r2SCAN molecular dynamics gives the recoil ejection of WH from the surface of clean W(110) surface after addition of 1.2 H/nm² (recoil of 10.74 eV along the outward normal given to the entire WH group with the ligands it shares with neighbours, 10 W–W and 2 H–W bonds to the surface, W 1.10 Å beneath the top atom, cell area 0.85 nm², 0 K, one trajectory, leaving fragment counted as the kicked atoms and ligands that stayed on, excluding any that detached) a fragment magnetic moment from atomic-sphere integration, t = 177.79 fs of 4.38 μ_B, a fragment magnetic moment from atomic-sphere integration, t = 239.74 fs of 4.50 μ_B and a fragment magnetic moment from atomic-sphere integration, t = 317.54 fs of 4.53 μ_B.

r2SCAN molecular dynamics predicts that the recoil ejection of SO from the surface of monolayer of MoS2, then modified (S replaced by 2 O: 2.9 per nm²) (kick along the outward normal to the group SO as a whole, which has 2 S-O bonds to the surface and whose S lies 0.87 Å below the highest atom, 1.40 nm² cell at 0 K, one trajectory after a recoil of 2.449 eV, the departing fragment being the kicked atoms with any ligands that hung on them, less any that have broken away) (remark: may be off, as the trajectory didn't conserve energy well) has a fragment magnetic moment from atomic-sphere integration, t = 469.8 fs of 0.00 μ_B and a fragment magnetic moment from atomic-sphere integration, t = 556.8 fs of 0.00 μ_B.

r2SCAN molecular dynamics gives the recoil ejection of SiF from the surface of Si(100)-2×1 fully covered by F-Si-Si-F dimers (kick 50° from the outward normal at a random open azimuth to the group SiF as a whole, which has 3 Si-Si bonds to the surface and whose Si lies 1.51 Å below the highest atom, 1.18 nm² cell at 0 K, one trajectory after a recoil of 7.925 eV, the departing fragment being the kicked atoms with any ligands that hung on them, less any that have broken away) (remark: may be off, as the trajectory didn't conserve energy well) a fragment magnetic moment from atomic-sphere integration, t = 226.94 fs of 0.00 μ_B and a fragment magnetic moment from atomic-sphere integration, t = 282.51 fs of 0.00 μ_B.

r2SCAN molecular dynamics gives the recoil ejection of MoH from the surface of clean Mo(110) surface after addition of 4.8 H/nm² (collective kick of the MoH unit (shared ligands in) along the surface normal, outward, 10 Mo–Mo, 1 Mo–H and 2 H–Mo bonds to the surface, Mo at −1.10 Å relative to the highest atom, 0.84 nm² cell, 0 K, one 7.958 eV trajectory, departing species = kicked atoms with ligands that went along, minus any shed) a fragment magnetic moment from atomic-sphere integration, t = 13.99 fs of 0.00 μ_B, a fragment magnetic moment from atomic-sphere integration, t = 27.19 fs of 2.24 μ_B, a fragment magnetic moment from atomic-sphere integration, t = 44.79 fs of 3.03 μ_B, a fragment magnetic moment from atomic-sphere integration, t = 62.39 fs of 3.70 μ_B, a fragment magnetic moment from atomic-sphere integration, t = 84.39 fs of 4.13 μ_B and a fragment magnetic moment from atomic-sphere integration, t = 110.79 fs of 4.32 μ_B.

r2SCAN molecular dynamics predicts that the recoil ejection of Al from the surface of α-Al₂O₃(0001) hydroxylated to 15.3 bridging OH per nm² (kick along the outward normal to the Al atom, which has 6 Al-O bonds to the surface and lies 1.76 Å below the highest atom, 1.37 nm² cell at 0 K, one trajectory after a recoil of 8.111 eV, the departing fragment being the kicked atoms with any ligands that hung on them, less any that have broken away) (remark: may be off, as the trajectory didn't conserve energy well) has a fragment magnetic moment from atomic-sphere integration, t = 7.47 fs of 0.00 μ_B, a fragment magnetic moment from atomic-sphere integration, t = 17.02 fs of 0.00 μ_B, a fragment magnetic moment from atomic-sphere integration, t = 30.7 fs of 0.00 μ_B, a fragment magnetic moment from atomic-sphere integration, t = 54.94 fs of 0.00 μ_B, a fragment magnetic moment from atomic-sphere integration, t = 96.93 fs of 0.00 μ_B and a fragment magnetic moment from atomic-sphere integration, t = 127.67 fs of 0.00 μ_B.

r2SCAN molecular dynamics gives the recoil ejection of HfF4 from the surface of initially bare monoclinic HfO2(-111), then modified (O replaced by 2 F: 5.3 per nm²) (kick along the outward normal to the group HfF4 as a whole with ligands that it shared with its neighbours, which has 3 Hf-O, 1 Hf-F and 4 F-Hf bonds to the surface and whose Hf lies 1.86 Å below the highest atom, 1.31 nm² cell at 0 K, one trajectory after a recoil of 15.76 eV, the departing fragment being the kicked atoms with any ligands that hung on them, less any that have broken away) (remark: may be off, as the trajectory didn't conserve energy well) a fragment magnetic moment from atomic-sphere integration, t = 153.32 fs of 0.00 μ_B, a fragment magnetic moment from atomic-sphere integration, t = 189.13 fs of 0.00 μ_B, a fragment magnetic moment from atomic-sphere integration, t = 228.13 fs of 0.00 μ_B and a fragment magnetic moment from atomic-sphere integration, t = 272.27 fs of 0.22 μ_B.

r2SCAN molecular dynamics predicts that the recoil ejection of In from the surface of initially bare amorphous InGaZnO4, then modified (O replaced by 2 F: 7.7 per nm²) (kick along the outward normal to the In atom, which has 2 In-O and 4 In-F bonds to the surface and lies 1.78 Å below the highest atom, 1.16 nm² cell at 0 K, one trajectory after a recoil of 8.822 eV, the departing fragment being the kicked atoms with any ligands that hung on them, less any that have broken away) (remark: may be off, as the trajectory didn't conserve energy well; a learned potential made the glass) has a fragment magnetic moment from atomic-sphere integration, t = 226.31 fs of 0.00 μ_B and a fragment magnetic moment from atomic-sphere integration, t = 271.31 fs of 0.00 μ_B.

r2SCAN molecular dynamics gives the recoil ejection of Al(NH3) from the surface of AlN(0001) with 0.75 ML NH₂ and 0.25 ML NH₃ on top Al sites (single trajectory, 23.66 eV kick to the whole Al(NH₃) group along the outward normal (3 Al-N surface bonds, Al 2.54 Å below the topmost atom), 1.00 nm² cell at 0 K, fragment taken as the kicked atoms with the ligands they carried, less any lost on the way) a fragment magnetic moment from atomic-sphere integration, t = 5.31 fs of 0.00 μ_B, a fragment magnetic moment from atomic-sphere integration, t = 10.67 fs of 0.00 μ_B, a fragment magnetic moment from atomic-sphere integration, t = 15.98 fs of 0.00 μ_B, a fragment magnetic moment from atomic-sphere integration, t = 22.75 fs of 0.00 μ_B, a fragment magnetic moment from atomic-sphere integration, t = 30.12 fs of 0.28 μ_B and a fragment magnetic moment from atomic-sphere integration, t = 37.37 fs of 0.20 μ_B.

r2SCAN molecular dynamics gives the recoil ejection of GaCl from the surface of GaN(0001) surface with Cl at three-quarter coverage with respect to the top Ga layer (single trajectory, E_recoil = 8.724 eV, GaCl with its bridging ligands kicked collectively along the outward normal, 3 Ga–N + 1 Ga–Cl + 1 Cl–Ga bonds to the surface, Ga depth 2.12 Å below the top atom, cell area 1.05 nm², 0 K, leaving fragment = kicked atoms + ligands still attached − any lost) (remark: may be off, as the trajectory didn't conserve energy well) a fragment magnetic moment from atomic-sphere integration, t = 14.48 fs of 0.00 μ_B, a fragment magnetic moment from atomic-sphere integration, t = 30.21 fs of 0.00 μ_B, a fragment magnetic moment from atomic-sphere integration, t = 49.86 fs of 0.00 μ_B, a fragment magnetic moment from atomic-sphere integration, t = 75.12 fs of 0.00 μ_B, a fragment magnetic moment from atomic-sphere integration, t = 106 fs of 0.00 μ_B and a fragment magnetic moment from atomic-sphere integration, t = 148.1 fs of 0.00 μ_B.

r2SCAN molecular dynamics gives the recoil ejection of Zr from the surface of monoclinic ZrO₂ (1̄11) slab, initially bare and then modified by exchanging O for 2 Cl (3.0 per nm²) (kick along the outward normal to the Zr atom, which has 4 Zr-O and 2 Zr-Cl bonds to the surface and lies 2.35 Å below the highest atom, 1.33 nm² cell at 0 K, one trajectory after a recoil of 20.5 eV, the departing fragment being the kicked atoms with any ligands that hung on them, less any that have broken away) (remark: may be off, as the trajectory didn't conserve energy well) a fragment magnetic moment from atomic-sphere integration, t = 8.25 fs of 0.00 μ_B, a fragment magnetic moment from atomic-sphere integration, t = 17.34 fs of 0.00 μ_B, a fragment magnetic moment from atomic-sphere integration, t = 25.81 fs of 0.00 μ_B, a fragment magnetic moment from atomic-sphere integration, t = 37.09 fs of 0.00 μ_B, a fragment magnetic moment from atomic-sphere integration, t = 51.83 fs of 0.00 μ_B and a fragment magnetic moment from atomic-sphere integration, t = 69.99 fs of 0.00 μ_B.

r2SCAN molecular dynamics predicts that the recoil ejection of InF from the surface of fluorinated bixbyite In2O3(111), with 10.1 F per nm² (single trajectory, E_recoil = 11.77 eV, InF with its bridging ligands kicked collectively along the outward normal, 2 In–O + 3 In–F + 1 F–In bonds to the surface, In depth 1.32 Å below the top atom, cell area 1.78 nm², 0 K, leaving fragment = kicked atoms + ligands still attached − any lost) has a fragment magnetic moment from atomic-sphere integration, t = 14.14 fs of 0.00 μ_B, a fragment magnetic moment from atomic-sphere integration, t = 26.03 fs of 0.00 μ_B, a fragment magnetic moment from atomic-sphere integration, t = 41.62 fs of 0.00 μ_B, a fragment magnetic moment from atomic-sphere integration, t = 57.14 fs of 0.00 μ_B, a fragment magnetic moment from atomic-sphere integration, t = 75.17 fs of 0.00 μ_B and a fragment magnetic moment from atomic-sphere integration, t = 95.58 fs of 0.00 μ_B.